## MgZn2S3 [Cmc21], neutral Zn vacancy, Zn-rich
r²SCAN results
E_form: 4.73 eV

## Cd3BeSe4 [P-43m], interstitial Cl
r²SCAN+rVV10 results
remark: may include the filling of a band
E_bind (single Cl interstitial): -0.45 eV

## (001) NbTi₄N₄ surface [I4/m]
r²SCAN results
remark: on (001), N next to Ti, H to Nb and Ti
final-state energy for NH₃ dissociation onto adjacent sites (r2SCAN): -1.11 eV

## Ga₂SrB₂O₇ [Cmcm]
an optimally tuned hybrid with spin-orbit coupling results
calculated bandgap energy: 7.35 eV

## PrHgSn2 [P4/mmm]
r²SCAN+rVV10 results
remark: 4f moments left out
total magnetic moment per atom: 0.00 μB/atom

## Pb2BiAsTe2 [C2/c]
r²SCAN+rVV10 results
total magnetic moment per atom: 0.00 μB/atom

## (0001) NbYB₄ surface [P6/mmm]
RPA, on RPBE's structures results
CO adsorption energy (RPA): -1.03 eV

## tin disulfide [Fd3̄m]
r²SCAN results
total magnetic moment per atom: 0.00 μB/atom